DFT results

Task: estimate the r²SCAN on HSE06 geometries result for an As substitutional on Al (As_Al) in sapphire (alumina) (charge -1, spin 1/2, about C3 symmetry, nucleus: Al with 6 O at 1.79 to 1.99 Å, 3.94 Å from the atom with the most spin, mean of 3 alike).
Answer: e²qQ/h of ²⁷Al -5.34 MHz and N↑ − N↓ in the atom's Voronoi cell 0.001 electrons